DFT results

1. orthorhombic BaCa2(CO3)2F2 (Cmcm): derived from HSE06, and from the study of self-trapping (r²SCAN+rVV10, with the carrier's self-interaction removed), with any spin-orbit correction calculated band gap (including any spin-orbit correction) minus the self-trapped hole level depth 4.56 eV
2. rhombohedral Ba2HgO3 (R-3m): derived from HSE06, and from the study of self-trapping (r²SCAN, with the carrier's self-interaction removed), with any spin-orbit correction calculated band gap (including any spin-orbit correction) minus the self-trapped hole level depth 2.11 eV
3. LiInSi2O6 pyroxene: derived from HSE06, and from the study of self-trapping (r²SCAN, with the carrier's self-interaction removed), with any spin-orbit correction calculated band gap (including any spin-orbit correction) minus the self-trapped hole level depth 3.30 eV
4. α-Zn2V2O7 (C2/c): derived from HSE06, and from the study of self-trapping (r²SCAN+rVV10, with the carrier's self-interaction removed), with any spin-orbit correction calculated band gap (including any spin-orbit correction) minus the self-trapped hole level depth 3.41 eV
5. BiAl(BO3)2 (R-3): derived from HSE06, and from the study of self-trapping (r²SCAN+rVV10, with the carrier's self-interaction removed), with any spin-orbit correction calculated band gap (including any spin-orbit correction) minus the self-trapped hole level depth 3.19 eV
6. monoclinic (NH3OH)2C4O4N10·H2O (P2_1): derived from HSE06, and from the study of self-trapping (r²SCAN+rVV10, with the carrier's self-interaction removed), with any spin-orbit correction calculated band gap (including any spin-orbit correction) minus the self-trapped hole level depth 2.18 eV
7. Ba3Zr2O7 (I4/mmm): derived from HSE06, and from the study of self-trapping (r²SCAN, with the carrier's self-interaction removed), with any spin-orbit correction calculated band gap (including any spin-orbit correction) minus the self-trapped hole level depth 3.09 eV
8. monoclinic ZrO2 (P21/c): derived from HSE06, and from the study of self-trapping (r²SCAN, with the carrier's self-interaction removed), with any spin-orbit correction calculated band gap (including any spin-orbit correction) minus the self-trapped hole level depth 3.95 eV
9. monoclinic Mg3Al14O24 (Cm): derived from HSE06, and from the study of self-trapping (r²SCAN, with the carrier's self-interaction removed), with any spin-orbit correction calculated band gap (including any spin-orbit correction) minus the self-trapped hole level depth 3.85 eV
10. orthorhombic LaScO3: derived from HSE06, and from the study of self-trapping (r²SCAN, with the carrier's self-interaction removed), with any spin-orbit correction calculated band gap (including any spin-orbit correction) minus the self-trapped hole level depth 4.67 eV
11. corundum-type Mg4Ta2O9 (P-3c1): derived from HSE06, and from the study of self-trapping (r²SCAN, with the carrier's self-interaction removed), with any spin-orbit correction calculated band gap (including any spin-orbit correction) minus the self-trapped hole level depth 3.67 eV
12. Dy2O3 (P-3m1): derived from HSE06, and from the study of self-trapping (r²SCAN, with the carrier's self-interaction removed), with any spin-orbit correction (remark: 4f levels left out) calculated band gap (including any spin-orbit correction) minus the self-trapped hole level depth 4.41 eV